## SnVGe$_{2}$ (#115), same cell size and shape as SnSiGe$_{2}$
PW91 results
net spin moment: 0.2 μB/atom

## FeCoCu (P3m1)
PBEsol results
net spin moment: 1.2 μB/atom

## WReS2Se2 (P-6m2)
LDA results
net spin moment: 0.0 μB/atom

## NbFe$_{6}$Si$_{6}$ (#191)
PBEsol results
net spin moment: 0.5 μB/atom

## Nd$_{2}$Au$_{2}$GaBi (#187)
PBE results
net spin moment: 1.2 μB/atom

## TiNbO$_{4}$ (#119), (001)-plane biaxial strain: +2.4%
PBE results
net spin moment: 0.1 μB/atom

## WCo$_{2}$Si (#225)
vdW-DF-cx results
net spin moment: 0.2 μB/atom

## Mn$_{3}$PtZn$_{4}$ (#65), opposite spins on successive (100) layers
PBEsol results
net spin moment: 0.0 μB/atom